DFT results

Formula  Space group  Method  Formation enthalpy [eV atom⁻¹]
CsSb(SO4)2  P-3  rev-vdW-DF2  -1.55
Ti6PtPb intermetallic  Pm-3  PBEsol  -0.38
MgPdCu2AuBi  Cm  r2SCAN  -0.17
Ag2MgGeTe4  I-4  HSE06  -0.38
Ca3La3Bi2Te4  P-3m1  rev-vdW-DF2  -1.48
potassium lithium strontium telluride K5Li2Sr2Te3  P-3m1  r²SCAN+rVV10  -0.93
DyNiAl2 intermetallic  Cmcm  r²SCAN+rVV10  -0.68
Cu2HfTe3  C2/m  HSE06  -0.56